Simulation summary

- Pt₂CoPd in P4/mmm, #123: EAM (force field) shear modulus (Hill average) 76.53 GPa, Young's modulus (Hill average) 209.8 GPa, elastic constant C11 333.6 GPa, elastic constant C12 233.9 GPa, elastic constant C13 239.8 GPa, elastic constant C33 342.4 GPa
- Sr2UCdO6 in Fm-3m: MACE-MPA-0 (machine-learned potential) (remark: without LO-TO splitting) highest zone-center phonon 758 cm-1
- BiNi₉Sb₂O₃ in P-3m1, #164, strained +1.2% in shear between [0001] and [1-100]: PET-MAD-S 1.6 (machine-learned potential) energy relative to the unstrained cell 0.203 meV/atom, shear stress 0.361 GPa
- VNbCaO₆ in Cm, #8, strained +1.5% in shear between [010] and [100]: WC (remark: doubtful) hole mass (harmonic mean over directions) 3.579 m_e
- La4Rh4InPb in C2/m: DFT (r2SCAN) volume 23.8 Å³/atom
- HgPbSe₂ in R-3m, #166: PET-OMAD-S (machine-learned potential) lowest optical phonon at the zone centre (negative if imaginary) 49.32 cm⁻¹
- CaCsSbCl₆ in P312, #149: MACE-MPA-0 (machine-learned potential) (remark: without LO-TO splitting) highest zone-center phonon 257 cm-1
- PtAgSr₆ in P-3, #147: PET-OMat-S (machine-learned potential) formation energy -0.34 eV/atom